Calculated properties

- rhombohedral ordered Au5Sb0.5As0.5 [R32]: DFT (PBE) (remark: doubtful: it includes the strain energy of another functional's geometry) energy of mixing ΔE_mix (reference states: Au5Sb and Au5As, both in space group R32) 0.337 meV atom⁻¹